Calculated properties

DFT (PBE) run on monoclinic BaTi5O11 (barium pentatitanate) [#14] finished: electronic permittivity = 5.87
r2SCAN0 run on filled skutterudite Os4LaSb12 finished: formation energy = -0.4 eV/atom